{"compound": "orthorhombic Ca2YAu3", "space_group": "Cmmm, No. 65", "system": "neutral Au_Y, 24-atom simulation cell, with respect to the elemental phases", "method": "r2SCAN", "formation energy [eV]": 0.53}
{"compound": "Zr3AlC", "space_group": "Cmcm", "method": "r2SCAN", "density of states within about 0.4 eV of the Fermi level [states/eV per atom]": 0.641}
{"compound": "(101) tetragonal Rh5Zn surface", "space_group": "P4/mmm, No. 123", "system": "7.8 Å thick film", "method": "HSE06", "work function [eV]": 4.51}
{"compound": "tetragonal ScRuNiSi2", "space_group": "I-4m2, No. 119", "method": "HSE03", "density of states within about 0.4 eV of the Fermi level [states/eV per atom]": 0.340}
{"compound": "(100) monoclinic Zn2VO4 surface", "space_group": "C2/m, No. 12", "system": "15.2 Å thick film", "method": "r2SCAN", "net magnetic moment [μB/atom]": 0.14}
{"compound": "tetragonal CuMnTe2", "space_group": "P-4m2, No. 115", "system": "neutral Mn_Te, 32-atom simulation cell, with respect to the elemental phases", "method": "optPBE-vdW", "remark": "doubtful: it includes the strain energy of another functional's geometry", "formation energy [eV]": 2.43}
{"compound": "(001) tetragonal Ir2Ni surface", "space_group": "I4/mmm, No. 139", "system": "21.6 Å thick film", "method": "PBEsol", "work function [eV]": 5.74}
{"compound": "hexagonal TaW2MoSe8", "space_group": "P-6m2, No. 187", "system": "neutral Mo_W, 36-atom supercell", "method": "r²SCAN-L", "density of states within about 0.4 eV of the Fermi level [states/eV per atom]": 0.217}
{"compound": "(001) tetragonal CsO4Br surface", "space_group": "I4_1/amd, No. 141", "system": "18.5 Å thick film", "method": "r²SCAN+D3(BJ)", "surface energy [J/m2]": 0.17}
{"compound": "nickel orthosilicate spinel", "system": "Ir_Si, 1 out of 4", "method": "PBEsol", "remark": "doubtful: the moment doesn't fit the electron count, so bands are partly filled on this k-mesh", "net spin moment of the cell [μB]": 12.19, "largest spin moment on one atom [μB]": 1.424}
{"compound": "K3Ta2FeO9", "space_group": "P-3m1", "system": "neutral Fe-on-Ta antisite, 30-atom cell", "method": "TM", "remark": "doubtful: the moment doesn't fit the electron count, so bands are partly filled on this k-mesh", "net spin moment of the cell [μB]": 12.82, "largest spin moment on one atom [μB]": 3.678}
{"compound": "Ga2PBi", "space_group": "I-42d", "system": "(110) surface, 10.4 Å film", "method": "HSE06", "calculated smallest direct gap [eV]": 1.230}